CaPdAuSn2 in P4/nmm
functional: DFT (r2SCAN)
formation energy: -0.60 eV/atom

Nb3Mn8Ir in P3m1
functional: DFT (r2SCAN)
formation energy: -0.10 eV/atom

CaLa2Cu in Cmcm
functional: DFT (r2SCAN)
formation energy: -0.02 eV/atom

Zr2Cu2In in P4_2/mnm
functional: DFT (r2SCAN)
formation energy: -0.34 eV/atom

cubic calcium hexafluorozirconate in Fm-3m
functional: DFT (r2SCAN)
formation energy: -4.11 eV/atom

Hf2AlGe in P21/m
functional: DFT (r2SCAN)
formation energy: -0.61 eV/atom

AmTaN3 in Pnma
functional: DFT (r2SCAN)
formation energy: -1.17 eV/atom

CsRb2VSe4 in I-42m
functional: r2SCAN+rVV10
formation energy: -1.22 eV/atom

Cs2Ag2USe4 in C2/m
functional: r2SCAN+rVV10
formation energy: -1.18 eV/atom

BaCa3Ni in Pmn21
functional: r2SCAN+rVV10
formation energy: 0.01 eV/atom

CrAu5 in Cm
functional: DFT (r2SCAN)
formation energy: -0.03 eV/atom

RbSrIrH6 in F-43m
functional: DFT (r2SCAN)
formation energy: -0.60 eV/atom